Simulation summary

Fe4CuZn4 in I4/mmm by r²SCAN → CIE 1976 lightness 79, redness (a*) 0.00, color parameter b* 8, chroma in the CIE L*a*b* colour space 8
LaRhAsN in P4/nmm, #129 by r²SCAN → CIE 1976 lightness 64, redness (a*) -2, color parameter b* -4, chroma in the CIE L*a*b* colour space 4
Y₄PS₂ in C2/m, #12 by r²SCAN → CIE 1976 lightness 65, redness (a*) 3, color parameter b* 8, chroma in the CIE L*a*b* colour space 9
YAu₂Zn₃ in P6/mmm, #191 by r²SCAN → CIE 1976 lightness 75, redness (a*) 6, color parameter b* 3, chroma in the CIE L*a*b* colour space 7
ScIrGa₂ in P2₁/m, #11 by r²SCAN → CIE 1976 lightness 77, redness (a*) 6, color parameter b* 5, chroma in the CIE L*a*b* colour space 8
CsInH in R3̄m, #166 by r2SCAN+rVV10 → CIE 1976 lightness 66, redness (a*) -5, color parameter b* -2, chroma in the CIE L*a*b* colour space 6
CoRhTe6 in R-3 by r²SCAN → CIE 1976 lightness 83, redness (a*) 0.00, color parameter b* 0.00, chroma in the CIE L*a*b* colour space 0.00
SrCu₂GaSi in Imm2, #44 by r²SCAN → CIE 1976 lightness 78, redness (a*) -4, color parameter b* 0.00, chroma in the CIE L*a*b* colour space 4
ordered Zr₂Se₂.₅S₀.₅ in C2/m, #12 by r²SCAN → CIE 1976 lightness 74, redness (a*) 1, color parameter b* 8, chroma in the CIE L*a*b* colour space 8
BaLaAu₂Sb₂ in P6₃/mmc, #194 by r2SCAN+rVV10 → CIE 1976 lightness 70, redness (a*) -2, color parameter b* -2, chroma in the CIE L*a*b* colour space 3
YGa₅ in Cmmm, #65 by r²SCAN → CIE 1976 lightness 91, redness (a*) 0.00, color parameter b* 2, chroma in the CIE L*a*b* colour space 2
TiZnInGa in Pmmm, #47 by r²SCAN → CIE 1976 lightness 79, redness (a*) -2, color parameter b* 4, chroma in the CIE L*a*b* colour space 5
Y₂SiB₃ in Fmmm, #69 by r²SCAN → CIE 1976 lightness 71, redness (a*) -1, color parameter b* -4, chroma in the CIE L*a*b* colour space 4
Hf4InSn in Cmmm by r²SCAN → CIE 1976 lightness 79, redness (a*) 2, color parameter b* 5, chroma in the CIE L*a*b* colour space 6
Ni₄AlSi₃ in R3, #146 by r²SCAN → CIE 1976 lightness 79, redness (a*) -2, color parameter b* 1, chroma in the CIE L*a*b* colour space 2
Sc3Ir2PdAl3 in P-62m by r²SCAN → CIE 1976 lightness 78, redness (a*) 0.00, color parameter b* -1, chroma in the CIE L*a*b* colour space 1